- monoclinic Sn2Te5 in C2/m, monoclinic: r²SCAN+rVV10 modulus of rigidity 11 GPa, Young's modulus of elasticity 29 GPa